DFT results

r2SCAN+rVV10 with HSE06 band edges gives the Cu(111)–MoSe2 monolayer interface (remark: this method failed a lab check: a barrier's change between two contacts, against spectra) a Schottky barrier height for electrons of 0.588 eV and a Schottky barrier height for holes of 1.22 eV.